Calculated properties

| crystal | case | method | remark | result |
|---|---|---|---|---|
| bare Ru(0001) | H2O adsorbed on a full inhibitor layer of butylphosphonic acid (bound by BuPO3H2 → PC4H10O3* + ½ H2; 5.7 per nm²), 1.57 nm² cell | transition-state theory on rev-vdW-DF2//r2SCAN+rVV10 | r2SCAN+rVV10 missed its lab check on layers' densities and losses; includes a rearrangement of the surface | activation energy for molecular desorption from the Arrhenius equation at 250 °C 0.53 eV; decadic logarithm of the molecular desorption rate constant in s⁻¹ at 150 °C 11.3; decadic logarithm of the molecular desorption rate constant in s⁻¹ at 250 °C 12.6 |
| bare TiN(100) | (1-ethyl-1,4-cyclohexadiene)(ethylbenzene)ruthenium adsorbed on a full inhibitor layer of 3-hexyne (bound by hexyne → C6H9* + ½ H2; 2.8 per nm²), less one molecule per cell,, 1.78 nm² cell | transition-state theory on r2SCAN+rVV10 | not checked against measurements; with estimated vibrations | activation energy for molecular desorption from the Arrhenius equation at 250 °C 0.93 eV; log10(A_des / s⁻¹) for molecular desorption at 250 °C 19.1; decadic logarithm of the molecular desorption rate constant in s⁻¹ at 150 °C 8.0; decadic logarithm of the molecular desorption rate constant in s⁻¹ at 250 °C 10.1; decadic logarithm of the molecular desorption rate constant in s⁻¹ at 350 °C 11.5 |
| amorphous SiO2 with 4.1×10¹⁴ OH/cm² | Ge2H6 adsorbed, 1.45 nm² periodic slab model | transition-state theory on HSE06-D3(BJ)//r2SCAN+rVV10 | not checked against measurements; one patch of a glass that a learned potential made; the slab has a lower form | activation energy for molecular desorption from the Arrhenius equation at 250 °C 0.59 eV; decadic logarithm of the molecular desorption rate constant in s⁻¹ at 150 °C 8.6; decadic logarithm of the molecular desorption rate constant in s⁻¹ at 250 °C 10.0; decadic logarithm of the molecular desorption rate constant in s⁻¹ at 350 °C 10.9; decadic logarithm of the molecular desorption rate constant in s⁻¹ at 450 °C 11.5 |
| Cu2O(100) with 5.6×10¹⁴ cm⁻² bridging OH (copper native oxide model) | tricarbonyl(cycloheptatriene)molybdenum adsorbed, 1.43 nm² periodic slab model | transition-state theory on optB88-vdW//r2SCAN+rVV10 | not checked against measurements | activation energy for molecular desorption from the Arrhenius equation at 250 °C 0.88 eV; decadic logarithm of the molecular desorption rate constant in s⁻¹ at 150 °C 7.5; decadic logarithm of the molecular desorption rate constant in s⁻¹ at 250 °C 9.5; decadic logarithm of the molecular desorption rate constant in s⁻¹ at 350 °C 10.9; decadic logarithm of the molecular desorption rate constant in s⁻¹ at 450 °C 11.8 |
| amorphous Al2O3 with 7.2×10¹⁴ OH/cm² | MoF6 adsorbed on a full inhibitor layer of (dimethylamino)trimethylsilane (bound by SiMe3(NMe2) + H* → SiC3H9* + C2H7N; 2.7 per nm²), 1.11 nm² periodic slab model | transition-state theory on optB88-vdW//r2SCAN+rVV10 | not checked against measurements; one patch of a glass that a learned potential made; the slab has a lower form; with estimated vibrations | activation energy for molecular desorption from the Arrhenius equation at 400 °C 0.49 eV; decadic logarithm of the molecular desorption rate constant in s⁻¹ at 250 °C 10.6; decadic logarithm of the molecular desorption rate constant in s⁻¹ at 400 °C 11.7; decadic logarithm of the molecular desorption rate constant in s⁻¹ at 550 °C 12.3 |
| amorphous Si3N4 with 4.3 NH2 and 4.3 NH per 100 Å² of surface | TiCl4 adsorbed on a full inhibitor layer of acetic acid (bound by AcOH + NH2* → C2H3O2* + NH3; 4.3 per nm²), less one molecule per cell,, 1.16 nm² periodic slab model | transition-state theory on rev-vdW-DF2//r2SCAN+rVV10 | not checked against measurements; one patch of a glass that a learned potential made; the slab has a lower form; with estimated vibrations | activation energy for molecular desorption from the Arrhenius equation at 250 °C 1.17 eV; decadic logarithm of the molecular desorption rate constant in s⁻¹ at 150 °C 3.4; decadic logarithm of the molecular desorption rate constant in s⁻¹ at 250 °C 6.1; decadic logarithm of the molecular desorption rate constant in s⁻¹ at 350 °C 7.9 |
| amorphous HfO2 with 6.7×10¹⁴ OH/cm² | dimethylbis(methylcyclopentadienyl)hafnium adsorbed on a full inhibitor layer of bis(dimethylamino)dimethylsilane (bound by SiMe2(NMe2)2 + H* → SiC4H12N* + C2H7N; 1.7 per nm²), less one molecule per cell,, 1.19 nm² periodic slab model | transition-state theory on optB88-vdW//r2SCAN+rVV10 | not checked against measurements; one patch of a glass that a learned potential made; with estimated vibrations | activation energy for molecular desorption from the Arrhenius equation at 250 °C 1.45 eV; decadic logarithm of the molecular desorption rate constant in s⁻¹ at 150 °C 1.1; decadic logarithm of the molecular desorption rate constant in s⁻¹ at 250 °C 4.4; decadic logarithm of the molecular desorption rate constant in s⁻¹ at 350 °C 6.6 |
| clean (110) surface of tungsten | HfCl4 adsorbed on a full inhibitor layer of (dimethylamino)dimethyl(octyl)silane (bound by SiMe2(nOct)(NMe2) → SiC11H26N* + CH3*; 1.3 per nm²), 1.48 nm² periodic slab model | transition-state theory on rev-vdW-DF2//r2SCAN+rVV10 | not checked against measurements; it binds more strongly between the inhibitors; rates may be too high at low temperature; with estimated vibrations | activation energy for molecular desorption from the Arrhenius equation at 250 °C 0.36 eV; decadic logarithm of the molecular desorption rate constant in s⁻¹ at 150 °C 12.1; decadic logarithm of the molecular desorption rate constant in s⁻¹ at 250 °C 13.0 |
| clean (111) surface of copper | 1,2,4-triazole adsorbed, 0.88 nm² periodic slab model | transition-state theory on optB88-vdW//r2SCAN+rVV10 | not checked against measurements | activation energy for molecular desorption from the Arrhenius equation at 250 °C 0.70 eV; decadic logarithm of the molecular desorption rate constant in s⁻¹ at 150 °C 8.1; decadic logarithm of the molecular desorption rate constant in s⁻¹ at 250 °C 9.7; decadic logarithm of the molecular desorption rate constant in s⁻¹ at 350 °C 10.8; decadic logarithm of the molecular desorption rate constant in s⁻¹ at 450 °C 11.6 |
| bare Co(0001) | MoO2Cl2 adsorbed on a full inhibitor layer of acetic acid (bound by AcOH → C2H3O2* + ½ H2; 6.8 per nm²), less one molecule per cell,, 1.47 nm² cell | transition-state theory on optB88-vdW//r2SCAN+rVV10 | not checked against measurements; the inhibitors move aside, over an unknown barrier; with estimated vibrations | activation energy for molecular desorption from the Arrhenius equation at 400 °C 1.26 eV; decadic logarithm of the molecular desorption rate constant in s⁻¹ at 250 °C 5.1; decadic logarithm of the molecular desorption rate constant in s⁻¹ at 400 °C 7.8; decadic logarithm of the molecular desorption rate constant in s⁻¹ at 550 °C 9.5 |
| amorphous MoO3 with 4.1 OH per nm² (a model of molybdenum's native oxide) | 3-hexyne adsorbed, 1.46 nm² cell | transition-state theory on HSE06-D3(BJ)//r2SCAN+rVV10 | not checked against measurements; one patch of a glass that a learned potential made | activation energy for molecular desorption from the Arrhenius equation at 250 °C 0.56 eV; decadic logarithm of the molecular desorption rate constant in s⁻¹ at 150 °C 10.1; decadic logarithm of the molecular desorption rate constant in s⁻¹ at 250 °C 11.4; decadic logarithm of the molecular desorption rate constant in s⁻¹ at 350 °C 12.2; decadic logarithm of the molecular desorption rate constant in s⁻¹ at 450 °C 12.8 |
| amorphous Ta2O5 with 4.7×10¹⁴ OH/cm² | ethanol adsorbed, 1.27 nm² periodic slab model | transition-state theory on HSE06-D3(BJ)//r2SCAN+rVV10 | not checked against measurements; one patch of a glass that a learned potential made; the slab has a lower form | activation energy for molecular desorption from the Arrhenius equation at 250 °C 1.03 eV; decadic logarithm of the molecular desorption rate constant in s⁻¹ at 150 °C 4.8; decadic logarithm of the molecular desorption rate constant in s⁻¹ at 250 °C 7.2; decadic logarithm of the molecular desorption rate constant in s⁻¹ at 350 °C 8.8; decadic logarithm of the molecular desorption rate constant in s⁻¹ at 450 °C 9.9 |
| bare Mo(110) | MoO2Cl2 adsorbed on a full inhibitor layer of pivalic acid (bound by tBuCOOH → C5H9O* + O* + ½ H2; 2.6 per nm²), less one molecule per cell,, 1.54 nm² cell | transition-state theory on rev-vdW-DF2//r2SCAN+rVV10 | not checked against measurements; with estimated vibrations | activation energy for molecular desorption from the Arrhenius equation at 400 °C 3.67 eV; decadic logarithm of the molecular desorption rate constant in s⁻¹ at 250 °C -17.2; decadic logarithm of the molecular desorption rate constant in s⁻¹ at 400 °C -9.3; decadic logarithm of the molecular desorption rate constant in s⁻¹ at 550 °C -4.3 |
| amorphous Si2N2O with surface coverages of 1.7 nm⁻² for NH2, 3.4 nm⁻² for OH and 3.4 nm⁻² for NH | tetrakis(dimethylamido)hafnium adsorbed, 1.18 nm² periodic slab model | transition-state theory on ωB97M-V//r2SCAN+rVV10 | not checked against measurements; crowded by its periodic images; one patch of a glass that a learned potential made; the adsorbed molecule has a nearly broken bond; the slab has a lower form | activation energy for molecular desorption from the Arrhenius equation at 250 °C 1.56 eV; decadic logarithm of the molecular desorption rate constant in s⁻¹ at 150 °C 5.8; decadic logarithm of the molecular desorption rate constant in s⁻¹ at 250 °C 9.4; decadic logarithm of the molecular desorption rate constant in s⁻¹ at 350 °C 11.8 |
| hydroxylated m-ZrO2(-111) slab carrying 4.5 bridging OH per nm² | tetrakis(dimethylamido)hafnium adsorbed on a full inhibitor layer of bis(dimethylamino)dimethylsilane (bound by SiMe2(NMe2)2 + H* → SiC4H12N* + C2H7N; 2.3 per nm²), less one molecule per cell,, 1.33 nm² periodic slab model | transition-state theory on optB88-vdW//r2SCAN+rVV10 | not checked against measurements; with estimated vibrations | activation energy for molecular desorption from the Arrhenius equation at 250 °C 1.87 eV; decadic logarithm of the molecular desorption rate constant in s⁻¹ at 150 °C 2.9; decadic logarithm of the molecular desorption rate constant in s⁻¹ at 250 °C 7.1; decadic logarithm of the molecular desorption rate constant in s⁻¹ at 350 °C 10.0 |
| amorphous TiO2 with 4.1×10¹⁴ OH/cm² | HfCl4 adsorbed on a full inhibitor layer of aniline (bound by aniline + OH* → C6H6N* + H2O; 2.7 per nm²), less one molecule per cell,, 1.46 nm² periodic slab model | transition-state theory on rev-vdW-DF2//r2SCAN+rVV10 | not checked against measurements; one patch of a glass that a learned potential made; with estimated vibrations | activation energy for molecular desorption from the Arrhenius equation at 250 °C 2.06 eV; decadic logarithm of the molecular desorption rate constant in s⁻¹ at 150 °C -6.7; decadic logarithm of the molecular desorption rate constant in s⁻¹ at 250 °C -2.0; decadic logarithm of the molecular desorption rate constant in s⁻¹ at 350 °C 1.1 |